1. bixbyite indium oxide, gold-on-indium substitution, charge +1, spin 1/2, on the In site with 6 O at a mean 2.18 Å, about Ci symmetry, nucleus: In with 6 O at 2.12 to 2.27 Å, 3.35 Å from the atom with the most spin, mean of 2 alike: PBEsol on HSE06 geometries (remark: this charge is never the stable one) NQCC of ¹¹⁵In 144 MHz, N↑ − N↓ in the atom's Voronoi cell 0.000 electrons